Calculated properties

Calculations on S4SnY2 (space group Fd-3m) with r²SCAN+rVV10 yield a position of the highest-frequency peak in the sulfur NQR spectrum of 3.48 MHz.
With r2SCAN, we obtain for Hf6ZnAs2 (space group P-62m) a volume-specific absorption cross-section σ_abs/V of a small sphere in H₂O (400–700 nm) of 14 μm²/μm³ and a volume-specific absorption cross-section σ_abs/V of a small sphere in H₂O (700–1350 nm) of 4.1 μm²/μm³.
With r2SCAN, we obtain for the 99Ru Mössbauer spectrum of YRuIrSi2 (space group I-4m2) a Ru isomer shift relative to Ru metal of -0.34 mm/s, an electric quadrupole interaction parameter eQV_zz for ruthenium of 0.08 mm/s, a ruthenium electric field gradient (V_zz) of 1.00 ×10²¹ V/m² and an EFG asymmetry parameter η at the Ru site of 0.00.
With r2SCAN, we obtain for BrCGd2N3 (space group Cmmm) a stiffness coefficient c44 of 20.4 GPa, a stiffness coefficient c55 of 23.8 GPa and a stiffness coefficient c66 of 48.5 GPa.